{"formula": "Sr6Ru2MnO12", "sg": "C2/m", "xc": "PBE+U", "largest spin moment on one atom [μB]": 3.770}
{"formula": "ZnGeTi₂O₆", "sg": "R3", "case": "-3% biaxial strain in the (0001) plane, other dimensions held", "xc": "mBJ", "hole mass (harmonic mean over directions) [m_e]": 2.541}
{"formula": "Mg₄GeSiO₈", "sg": "P3m1", "xc": "rigid-ion Morse (force field)", "volume [Å³/atom]": 11.1}
{"formula": "ordered CdS₀.₅Se₀.₅", "sg": "P4̄m2", "case": "-3.6% biaxial strain in the (001) plane, other dimensions held", "xc": "mBJ", "computed smallest direct gap [eV]": 2.221}